Calculated properties

SnS-structured monolayer GeSe, uniform polarization reversal at fixed lattice, s is the path length over all atoms by r2SCAN+rVV10 (remark: not checked against measurements; the gap closes away from the polar form, so it's sensitive to the k-mesh) -> relative energy at path length s = 0.16 Å (initial state taken as zero) 41.5 meV per 4-atom cell, relative energy at path length s = 0.37 Å (initial state taken as zero) 244.2 meV per 4-atom cell, relative energy at path length s = 0.6 Å (initial state taken as zero) 391.9 meV per 4-atom cell, relative energy at path length s = 0.91 Å (initial state taken as zero) 247.1 meV per 4-atom cell, relative energy at path length s = 1.12 Å (initial state taken as zero) 221.8 meV per 4-atom cell
2D SnS (monolayer, SnS prototype), at +4% strain along the armchair axis with the other axis held, uniform polarization reversal at fixed lattice, s is the path length over all atoms by r2SCAN+rVV10 (remark: not checked against measurements) -> relative energy at path length s = 0.16 Å (initial state taken as zero) 33.0 meV per 4-atom cell, relative energy at path length s = 0.35 Å (initial state taken as zero) 117.6 meV per 4-atom cell, relative energy at path length s = 0.56 Å (initial state taken as zero) 171.1 meV per 4-atom cell, relative energy at path length s = 0.8 Å (initial state taken as zero) 125.4 meV per 4-atom cell, relative energy at path length s = 1.01 Å (initial state taken as zero) 103.1 meV per 4-atom cell